Simulation summary

The recoil ejection of HfF from the surface of surface-fluorinated monoclinic HfO2(-111) (F areal density 18.3 nm⁻²) (kick along the outward normal to the group HfF as a whole, which has 3 Hf-O and 4 Hf-F bonds to the surface and whose Hf lies 1.78 Å below the highest atom, 1.31 nm² cell at 0 K) was studied in r²SCAN, where its mean length of its Hf-O bonds to the surface before the kick equals 2.10 Å, its mean length of its Hf-F bonds to the surface before the kick equals 2.28 Å, its Hf-F bond distance internal to the group, pre-kick equals 1.88 Å, its group Bader charge q_Bader before recoil equals 2.09 e, its Bader partial charge on the recoil hafnium atom before it is kicked equals 2.73 e and its average Bader charge on the bonded F neighbours prior to recoil equals -0.74 e.